{"formula": "orthorhombic PdAgNaCl4", "sg": "Pcca", "xc": "G0W0 with spin-orbit coupling", "computed band gap [eV]": 2.88}
{"formula": "cubic Y3RbF10", "sg": "Fm-3m", "case": "(111) surface plane", "xc": "HSE06, as a correction to r2SCAN+rVV10", "ionization potential from the HSE06 hybrid functional [eV]": 9.92, "electron affinity χ calculated with HSE06 [eV]": 0.61}
{"formula": "Gd7HfV7SiO32", "sg": "Fmm2", "xc": "HSE06", "heat of formation [eV/atom]": -3.11}
{"formula": "monoclinic Bi8Ge3O18", "sg": "Cc", "xc": "r2SCAN", "computed band gap [eV]": 2.45}